HSE06 gives a complex of Si incorporated on the Al sublattice and Zn incorporated on the Al sublattice in corundum (Al$_{2}$O$_{3}$) (lowest-energy configuration for each charge state) (remark: not checked against measurements) a relaxation volume (charge +1, Fermi level at the valence band top) of 1.7 Å³ and a relaxation volume (charge +1, Fermi level at the conduction band bottom) of 9.9 Å³. r2SCAN predicts that Br bound to the Hf vacancy in cubic HfN [Fm-3m] (Br coordination: 6 N + 4 Hf) (remark: rough, from a coarse k-mesh) has a relaxation volume of 11.1 Å³. HSE06 predicts that a complex of Cu incorporated on the Zn sublattice and N incorporated on the O sublattice in wurtzite ZnO (lowest-energy configuration for each charge state) (remark: not checked against measurements) has a relaxation volume (charge -1, Fermi level at the valence band top) of 0.5 Å³, a relaxation volume (charge -1, Fermi level at the conduction band bottom) of -2.1 Å³, a slope of the formation energy with tensile biaxial strain in the (001) plane (charge -1, Fermi level at the valence band top) of -21 meV/% and a slope of the formation energy with tensile strain under uniaxial stress along [100] (charge -1, Fermi level at the valence band top) of -6 meV/%. r2SCAN gives a complex of N incorporated on the O sublattice and Sr incorporated on the Hf sublattice in ordered Hf$_{0.5}$Zr$_{0.5}$O$_{2}$ [Pc] (chemically ordered alloy, most stable configuration at every charge state) (remark: not checked against measurements) a relaxation volume (charge +1, Fermi level at the valence band top) of 15.1 Å³, a relaxation volume (charge +1, Fermi level at the conduction band bottom) of 17.2 Å³, a slope of the formation energy with tensile biaxial strain in the (001) plane (charge +1, Fermi level at the valence band top) of -182 meV/% and a slope of the formation energy with tensile strain under uniaxial stress along [100] (charge +1, Fermi level at the valence band top) of -96 meV/%. HSE06 predicts that a complex of Nb incorporated on the Zr sublattice and an O interstitial in baddeleyite (ZrO$_{2}$) (lowest-energy configuration for each charge state) (remark: not checked against measurements) has a relaxation volume (charge -1, Fermi level at the valence band top) of -3.4 Å³, a relaxation volume (charge -1, Fermi level at the conduction band bottom) of -2.9 Å³, a slope of the formation energy with tensile biaxial strain in the (001) plane (charge -1, Fermi level at the valence band top) of 81 meV/% and a slope of the formation energy with tensile strain under uniaxial stress along [100] (charge -1, Fermi level at the valence band top) of 65 meV/%. HSE06 predicts that Ag on In's site in bixbyite In2O3 [Ia-3] (in its lowest form at each charge) (remark: not checked against measurements) has a relaxation volume (charge +1, Fermi level at the valence band top) of -2.2 Å³ and a relaxation volume (charge +1, Fermi level at the conduction band bottom) of 3.7 Å³. PBEsol gives a Mg interstitial defect in fluorite CaF$_{2}$ (ground-state configuration along the migration path) (remark: a rival form or path lies close; not checked against measurements) a relaxation volume (charge +2, Fermi level at the valence band top) of 16.5 Å³ and a relaxation volume (charge +2, Fermi level at the conduction band bottom) of 38.2 Å³. DD-r2SCAN gives a complex of B on a lattice site and Pt on a lattice site in c-Si (lowest-energy configuration for each charge state) a relaxation volume (charge -1, Fermi level at the valence band top) of -21.6 Å³, a relaxation volume (charge -1, Fermi level at the conduction band bottom) of -18.9 Å³, a slope of the formation energy with tensile biaxial strain in the (001) plane (charge -1, Fermi level at the valence band top) of 169 meV/%, a slope of the formation energy with tensile strain under uniaxial stress along [110] (charge -1, Fermi level at the valence band top, minimum over orientations) of 28 meV/% and a slope of the formation energy with tensile strain under uniaxial stress along [110] (charge -1, Fermi level at the valence band top, maximum over orientations) of 130 meV/%. DD-r2SCAN gives interstitial N next to interstitial N in 4H-SiC [P63mc] (in its lowest form at each charge) (remark: not checked against measurements) a relaxation volume (charge -2, Fermi level at the valence band top) of 19.3 Å³, a relaxation volume (charge -2, Fermi level at the conduction band bottom) of 18.3 Å³, a slope of the formation energy with tensile biaxial strain in the (001) plane (charge -2, Fermi level at the valence band top) of -401 meV/%, a slope of the formation energy with tensile strain under uniaxial stress along [100] (charge -2, Fermi level at the valence band top, minimum over orientations) of -199 meV/% and a slope of the formation energy with tensile strain under uniaxial stress along [100] (charge -2, Fermi level at the valence band top, maximum over orientations) of -83 meV/%. r2SCAN gives S on C's site next to S on C's site in C [Fd-3m] (in its lowest form at each charge) a relaxation volume (charge +2, Fermi level at the valence band top) of 17.9 Å³, a relaxation volume (charge +2, Fermi level at the conduction band bottom) of 19.5 Å³, a slope of the formation energy with tensile biaxial strain in the (001) plane (charge +2, Fermi level at the valence band top) of -898 meV/%, a slope of the formation energy with tensile strain under uniaxial stress along [110] (charge +2, Fermi level at the valence band top, minimum over orientations) of -477 meV/% and a slope of the formation energy with tensile strain under uniaxial stress along [110] (charge +2, Fermi level at the valence band top, maximum over orientations) of -409 meV/%. HSE06 gives a complex of C incorporated on the Si sublattice and a Na interstitial defect in quartz (SiO$_{2}$) [P3$_{2}$21] (lowest-energy configuration for each charge state) (remark: the pair may not be bound; energies and stresses disagree on it; not checked against measurements) a relaxation volume (charge +2, Fermi level at the valence band top) of -4.2 Å³ and a relaxation volume (charge +2, Fermi level at the conduction band bottom) of 29.4 Å³. HSE06 predicts that Ni incorporated on the Zn sublattice in sphalerite ZnTe (lowest-energy configuration for each charge state) (remark: not checked against measurements) has a relaxation volume (charge -1, Fermi level at the valence band top) of -8.2 Å³, a relaxation volume (charge -1, Fermi level at the conduction band bottom) of -25.7 Å³, a slope of the formation energy with tensile biaxial strain in the (001) plane (charge -1, Fermi level at the valence band top) of 23 meV/%, a slope of the formation energy with tensile strain under uniaxial stress along [110] (charge -1, Fermi level at the valence band top, minimum over orientations) of 6 meV/% and a slope of the formation energy with tensile strain under uniaxial stress along [110] (charge -1, Fermi level at the valence band top, maximum over orientations) of 17 meV/%. r2SCAN gives a complex of Mg incorporated on the Si sublattice and Mg incorporated on the Si sublattice in beta-Si$_{3}$N$_{4}$ (lowest-energy configuration for each charge state) (remark: not checked against measurements) a relaxation volume (charge -2, Fermi level at the valence band top) of 15.9 Å³, a relaxation volume (charge -2, Fermi level at the conduction band bottom) of 11.2 Å³, a slope of the formation energy with tensile biaxial strain in the (001) plane (charge -2, Fermi level at the valence band top) of -460 meV/%, a slope of the formation energy with tensile strain under uniaxial stress along [100] (charge -2, Fermi level at the valence band top, minimum over orientations) of -192 meV/% and a slope of the formation energy with tensile strain under uniaxial stress along [100] (charge -2, Fermi level at the valence band top, maximum over orientations) of -95 meV/%. HSE06 gives a complex of Zn incorporated on the Ga sublattice and a Li interstitial defect in zincblende GaAs [F-43m] (lowest-energy configuration for each charge state) a relaxation volume (charge 0) of 7.1 Å³, a slope of the formation energy with tensile biaxial strain in the (001) plane (charge 0, minimum over orientations) of -38 meV/%, a slope of the formation energy with tensile biaxial strain in the (001) plane (charge 0, maximum over orientations) of -36 meV/%, a slope of the formation energy with tensile strain under uniaxial stress along [110] (charge 0, minimum over orientations) of -20 meV/% and a slope of the formation energy with tensile strain under uniaxial stress along [110] (charge 0, maximum over orientations) of -18 meV/%. HSEsol gives a complex of Nb incorporated on the Sn sublattice and Zn incorporated on the Sn sublattice in rutile SnO$_{2}$ (lowest-energy configuration for each charge state) (remark: not checked against measurements) a relaxation volume (charge 0) of -0.1 Å³. HSE06 predicts that interstitial Ta in cubic BAs [F-43m] (in the lowest form on its migration path) (remark: not checked against measurements) has a relaxation volume (charge +1, Fermi level at the valence band top) of 24.0 Å³ and a relaxation volume (charge +1, Fermi level at the conduction band bottom) of 22.9 Å³. DD-r2SCAN predicts that a complex of Ca incorporated on the La sublattice and a H interstitial defect in rhombohedral AlLaO$_{3}$ [R-3c] (lowest-energy configuration for each charge state) (remark: rough, as the host's stress is far from linear; not checked against measurements) has a relaxation volume (charge 0) of 0.9 Å³, a slope of the formation energy with tensile biaxial strain in the (001) plane (charge 0) of -39 meV/%, a slope of the formation energy with tensile strain under uniaxial stress along [100] (charge 0, minimum over orientations) of -23 meV/% and a slope of the formation energy with tensile strain under uniaxial stress along [100] (charge 0, maximum over orientations) of -2 meV/%. r2SCAN gives a B interstitial defect in hexagonal Zr [P6$_{3}$/mmc] (energetically preferred site, B with 6 neighboring Zr) (remark: rough, from a coarse k-mesh) a relaxation volume of 11.2 Å³. r2SCAN predicts that an added Zr atom in Zr4Al3 [P6/mmm] (having taken the site of one Al, which it pushed off) has a relaxation volume (189-site supercell) of 31.7 Å³ and a distance from the defect atom to the nearest Al atom of 2.78 Å. r2SCAN gives an As interstitial defect in tetragonal ZrSiO$_{4}$ [I4$_{1}$/amd] (ground-state configuration along the migration path) (remark: a rival form or path lies close; not checked against measurements) a relaxation volume (charge +3, Fermi level at the valence band top) of 17.6 Å³ and a relaxation volume (charge +3, Fermi level at the conduction band bottom) of 30.8 Å³. r2SCAN gives a complex of P incorporated on the Si sublattice and P incorporated on the Si sublattice in hafnon (HfSiO$_{4}$) (lowest-energy configuration for each charge state) (remark: not checked against measurements) a relaxation volume (charge 0) of 2.6 Å³, a slope of the formation energy with tensile biaxial strain in the (001) plane (charge 0) of -15 meV/%, a slope of the formation energy with tensile strain under uniaxial stress along [100] (charge 0, minimum over orientations) of -10 meV/% and a slope of the formation energy with tensile strain under uniaxial stress along [100] (charge 0, maximum over orientations) of -4 meV/%. DD-r2SCAN predicts that a complex of S incorporated on the N sublattice and S incorporated on the N sublattice in 2H-AlN (lowest-energy configuration for each charge state) (remark: not checked against measurements) has a relaxation volume (charge 0) of 28.1 Å³, a slope of the formation energy with tensile biaxial strain in the (001) plane (charge 0) of -481 meV/%, a slope of the formation energy with tensile strain under uniaxial stress along [100] (charge 0, minimum over orientations) of -210 meV/% and a slope of the formation energy with tensile strain under uniaxial stress along [100] (charge 0, maximum over orientations) of -139 meV/%. r2SCAN gives a Ta interstitial defect in argutite (GeO$_{2}$) (ground-state configuration along the migration path) (remark: a rival form or path lies close; not checked against measurements) a relaxation volume (charge +3, Fermi level at the valence band top) of 32.5 Å³ and a relaxation volume (charge +3, Fermi level at the conduction band bottom) of 57.2 Å³. HSE06 gives a complex of Sc incorporated on the Hf sublattice and Si incorporated on the Hf sublattice in orthorhombic HfO$_{2}$ [Pca2$_{1}$] (lowest-energy configuration for each charge state) (remark: not checked against measurements) a relaxation volume (charge -1, Fermi level at the valence band top) of -1.5 Å³, a relaxation volume (charge -1, Fermi level at the conduction band bottom) of -2.9 Å³, a slope of the formation energy with tensile biaxial strain in the (001) plane (charge -1, Fermi level at the valence band top) of 53 meV/% and a slope of the formation energy with tensile strain under uniaxial stress along [100] (charge -1, Fermi level at the valence band top) of 24 meV/%. HSE06 predicts that vanadium (V, which isn't a vacancy) on Al's site in zinc-blende AlAs [F-43m] (in its lowest form at each charge) (remark: not checked against measurements) has a relaxation volume (charge 0) of 2.5 Å³, a slope of the formation energy with tensile biaxial strain in the (001) plane (charge 0) of -12 meV/% and a slope of the formation energy with tensile strain under uniaxial stress along [110] (charge 0) of -6 meV/%. HSE06 predicts that a complex of Fe incorporated on the Ga sublattice and Sn incorporated on the Ga sublattice in monoclinic Ga$_{2}$O$_{3}$ (lowest-energy configuration for each charge state) (remark: not checked against measurements) has a relaxation volume (charge +1, Fermi level at the valence band top) of 8.0 Å³ and a relaxation volume (charge +1, Fermi level at the conduction band bottom) of 15.4 Å³. HSE06 predicts that a complex of C incorporated on the B sublattice and O incorporated on the N sublattice in zincblende BN (lowest-energy configuration for each charge state) (remark: not checked against measurements) has a relaxation volume (charge -1, Fermi level at the valence band top) of 6.0 Å³, a relaxation volume (charge -1, Fermi level at the conduction band bottom) of 5.5 Å³, a slope of the formation energy with tensile biaxial strain in the (001) plane (charge -1, Fermi level at the valence band top, minimum over orientations) of -341 meV/%, a slope of the formation energy with tensile biaxial strain in the (001) plane (charge -1, Fermi level at the valence band top, maximum over orientations) of -27 meV/%, a slope of the formation energy with tensile strain under uniaxial stress along [110] (charge -1, Fermi level at the valence band top, minimum over orientations) of -245 meV/% and a slope of the formation energy with tensile strain under uniaxial stress along [110] (charge -1, Fermi level at the valence band top, maximum over orientations) of 72 meV/%. HSE06 gives a complex of Al on a lattice site and Sb on a lattice site in diamond-cubic Ge (lowest-energy configuration for each charge state) a relaxation volume (charge 0) of 13.2 Å³, a slope of the formation energy with tensile biaxial strain in the (001) plane (charge 0) of -78 meV/%, a slope of the formation energy with tensile strain under uniaxial stress along [110] (charge 0, minimum over orientations) of -40 meV/% and a slope of the formation energy with tensile strain under uniaxial stress along [110] (charge 0, maximum over orientations) of -36 meV/%.